Simulation summary

| formula | symmetry | case | method | result |
|---|---|---|---|---|
| HfNbCN | R3m | S_N, substituted fraction x = 1/7 | DFT-LDA | density of states within about 0.4 eV of the Fermi level 0.321 states/eV per atom |
| α-W | - | (110) surface plane, 20.1 Å thick film | WC | density of states within about 0.2 eV of the Fermi level 0.582 states/eV per atom |